Simulation summary

formula  case  method  remark  ¹⁷O NMR quadrupolar coupling parameter C_Q [MHz]  asymmetry η$_{Q}$ of the quadrupole coupling tensor
amorphous InGaZnO4 (cooled at 270 K/ps)  O atom (bonded to 2 In and 2 Zn; 3.83 Å from the defect) at an O vacancy (charge 0; the missing O was bonded to 1 In, 1 Ga and 1 Zn; nearest metals Ga at 1.6 Å, In at 2.4 Å, Zn at 2.5 Å, Zn at 2.8 Å and In at 3.0 Å)  DFT (r2SCAN)  such values missed their lab check; a learned potential made the glass; it may ionize in a larger cell  2.47  0.87